Calculated properties

According to DFT-LDA, a sheet of VSiTe (P4/nmm) (1L nanosheet) has a density of states within about 0.2 eV of the Fermi energy of 0.652 states/eV per atom.
According to r2SCAN meta-GGA, LiCuAlGaSe4 (I-4) has a bulk elastic modulus of 56 GPa.